{"formula": "Zn2SSe", "sg": "P-4m2", "case": "-1.2% uniaxial strain along [001]", "xc": "PET-OMat-S (machine-learned potential)", "strain energy per atom [meV/atom]": 0.536, "σ (uniaxial, tension positive) [GPa]": -0.638}
{"formula": "Sc2GaN3", "sg": "P-3m1, trigonal", "case": "-0.8% uniaxial strain along [11-20]", "xc": "PET-MAD-S 1.6 (machine-learned potential)", "strain energy per atom [meV/atom]": 0.785, "σ (uniaxial, tension positive) [GPa]": -2.884}
{"formula": "In3GaSe4", "case": "2D form, +2% biaxial strain in its plane", "xc": "PET-OMat-S (machine-learned potential)", "strain energy per atom [meV/atom]": 5.644, "mean in-plane stress (σ_xx + σ_yy)/2 (negative in compression) [N/m]": 1.239}
{"formula": "Zn3S2Se", "sg": "P3m1, trigonal", "case": "-1% biaxial strain in the (0001) plane", "xc": "PBEsol", "strain energy per atom [meV/atom]": 2.251, "mean in-plane stress σ_∥ (positive = tensile) [GPa]": -1.529}
{"formula": "Sn2Ge5Si", "sg": "P3m1, trigonal", "case": "+2.25% shear strain between [11-20] and [1-100]", "xc": "SevenNet-l3i5 (machine-learned potential)", "strain energy per atom [meV/atom]": 0.909, "shear stress τ [GPa]": 0.497}
{"formula": "W2Mo2SSe7", "sg": "P3m1, trigonal", "case": "-0.8% biaxial strain in the (0001) plane", "xc": "GFN1-xTB (tight binding)", "strain energy per atom [meV/atom]": 1.398, "mean in-plane stress σ_∥ (positive = tensile) [GPa]": -1.480}
{"formula": "Bi3Te2Se", "sg": "P3m1, trigonal", "case": "-1.6% biaxial strain in the (0001) plane", "xc": "GFN1-xTB (tight binding)", "strain energy per atom [meV/atom]": 2.647, "mean in-plane stress σ_∥ (positive = tensile) [GPa]": -0.886}
{"formula": "Ga5AlAs6", "sg": "Cm", "case": "+1.5% biaxial strain in the (001) plane, other dimensions held", "xc": "MACE-MPA-0+D3(BJ) (machine-learned potential)", "strain energy per atom [meV/atom]": 5.723, "mean in-plane stress σ_∥ (positive = tensile) [GPa]": 2.569}
{"formula": "NbO2", "sg": "I41/a, tetragonal", "case": "-0.8% uniaxial strain along [001]", "xc": "r2SCAN", "strain energy per atom [meV/atom]": 0.709, "σ (uniaxial, tension positive) [GPa]": -2.351}
{"formula": "Ge5Si3C2", "sg": "R3m, rhombohedral", "case": "+3% biaxial strain in the (0001) plane, other dimensions held", "xc": "PBEsol", "remark": "doubtful", "strain energy per atom [meV/atom]": 17.58}
{"formula": "BaCaTi2O6", "sg": "Imm2, orthorhombic", "case": "+2% biaxial strain in the (001) plane, other dimensions held", "xc": "MACE-MPA-0+D3(BJ) (machine-learned potential)", "strain energy per atom [meV/atom]": 11.91, "mean in-plane stress σ_∥ (positive = tensile) [GPa]": 5.991}
{"formula": "Cd2HgSeTe2", "sg": "P3m1, trigonal", "case": "+1.5% biaxial strain in the (0001) plane, other dimensions held", "xc": "Stillinger-Weber (force field)", "strain energy per atom [meV/atom]": 4.688, "mean in-plane stress σ_∥ (positive = tensile) [GPa]": 1.520}
{"formula": "Hf2Se3Te", "case": "sheet, +0.8% biaxial strain in its plane", "xc": "PBEsol", "strain energy per atom [meV/atom]": 1.064, "mean in-plane stress (σ_xx + σ_yy)/2 (negative in compression) [N/m]": 0.575}
{"formula": "NiCu3", "sg": "Cmmm, orthorhombic", "case": "+2.4% biaxial strain in the (100) plane", "xc": "EAM (force field)", "strain energy per atom [meV/atom]": 10.85, "mean in-plane stress σ_∥ (positive = tensile) [GPa]": 6.162}
{"formula": "HfZrS2Se2", "case": "2D form, +2% biaxial strain in its plane", "xc": "MACE-MPA-0 (machine-learned potential)", "strain energy per atom [meV/atom]": 7.572, "mean in-plane stress (σ_xx + σ_yy)/2 (negative in compression) [N/m]": 1.447}
{"formula": "Ta3NbO10", "sg": "Pm, monoclinic", "case": "+1% uniaxial strain along [001]", "xc": "PBE", "strain energy per atom [meV/atom]": 0.927, "σ (uniaxial, tension positive) [GPa]": 2.299}
{"formula": "PbHfO3", "sg": "R3m", "case": "-1% biaxial strain in the (0001) plane", "xc": "LDA", "strain energy per atom [meV/atom]": 2.691, "mean in-plane stress σ_∥ (positive = tensile) [GPa]": -2.989}
{"formula": "Fe4CoPtNi4", "sg": "Pm, monoclinic", "case": "+4.5% biaxial strain in the (001) plane, other dimensions held", "xc": "EAM (force field)", "strain energy per atom [meV/atom]": 45.96, "mean in-plane stress σ_∥ (positive = tensile) [GPa]": 12.52}
{"formula": "SnSi4C5", "sg": "R3m, rhombohedral", "case": "+2% biaxial strain in the (10-10) plane, other dimensions held", "xc": "PET-OMat-S (machine-learned potential)", "strain energy per atom [meV/atom]": 13.11, "mean in-plane stress σ_∥ (positive = tensile) [GPa]": 8.752}
{"formula": "antifluorite K2ReBr6", "case": "-1.2% biaxial strain in the (001) plane", "xc": "CHGNet 0.3.0 (machine-learned potential)", "remark": "not the ground state", "strain energy per atom [meV/atom]": 0.233, "mean in-plane stress σ_∥ (positive = tensile) [GPa]": -0.091}
{"formula": "In3NPAs", "sg": "Cm, monoclinic", "case": "+0.8% uniaxial strain along [001]", "xc": "PET-OMAD-S (machine-learned potential)", "strain energy per atom [meV/atom]": 0.227, "σ (uniaxial, tension positive) [GPa]": 0.416}
{"formula": "monoclinic ZrO2", "case": "-0.5% biaxial strain in the (010) plane", "xc": "PET-OMat-S (machine-learned potential)", "strain energy per atom [meV/atom]": 0.468, "mean in-plane stress σ_∥ (positive = tensile) [GPa]": -1.180}
{"formula": "α-Ti", "case": "-2.4% biaxial strain in the (0001) plane, other dimensions held", "xc": "EAM (force field)", "strain energy per atom [meV/atom]": 16.28, "mean in-plane stress σ_∥ (positive = tensile) [GPa]": -6.593}
{"formula": "GeSiS4", "sg": "I-4, tetragonal", "case": "+3.6% uniaxial strain along [110], other dimensions held", "xc": "PBE", "strain energy per atom [meV/atom]": 3.145, "σ (uniaxial, tension positive) [GPa]": 1.107}